r²SCAN gives a (20-1)-oriented surface of Al4Si3O12 (C2/m, monoclinic) a VBM depth below vacuum of 5.72 eV. r²SCAN predicts that a (211)-oriented surface of YSc2Au6 (Immm, orthorhombic) has a surface energy per unit area of 1.31 J/m². r²SCAN predicts that ordered Mg0.8Zn0.2Ti3N4 (P4/m, tetragonal) has a formation energy of -1.70 eV atom⁻¹. phonons at Γ and the response to a field (r2SCAN) gives CuInHfS3 (Cmcm, orthorhombic) (temperature: 900, bands: hse06, carriers: electrons, doping: 19) a low-frequency dielectric constant used as input to AMSET of 58.8 and an effective polar phonon energy of 19 meV.